Simulation summary

orthorhombic MgBe2Br6 (Pmm2); r²SCAN+rVV10; low-frequency dielectric constant: 5.5
CaPbO2 (C2/c); r2SCAN; low-frequency dielectric constant: 49.1
orthorhombic zirconium(IV) chloride (Cmmm); r²SCAN+rVV10; low-frequency dielectric constant: 13.5
RbTlI3Br (I4mm); r2SCAN; low-frequency dielectric constant: 15.1
orthorhombic K8Li5Be7AlF30 (Pmm2); r²SCAN+rVV10; low-frequency dielectric constant: 3.6
tetragonal CuBe2GaS4 (I-4); r2SCAN; low-frequency dielectric constant: 8.4
tetragonal GeAs4S4 (I4_1/a); r²SCAN+rVV10; low-frequency dielectric constant: 9.6
rhombohedral gallium trifluoride; r2SCAN; low-frequency dielectric constant: 6.1
LiNbO3-type zinc metatitanate (R3c); r2SCAN; low-frequency dielectric constant: 33.6 [experiment: ZnTiO3 (R-3): static permittivity = 19 (ceramic, at 10 GHz)]
Pb3IBrF4 (I4mm); r²SCAN+rVV10; low-frequency dielectric constant: 47.7
tetragonal HfRe2O9 (P-4m2); r2SCAN; low-frequency dielectric constant: 9.7
CaCO3 (P21); r2SCAN; low-frequency dielectric constant: 9.6 [experiment: CaCO3 (calcite, R-3c): static permittivity = 8]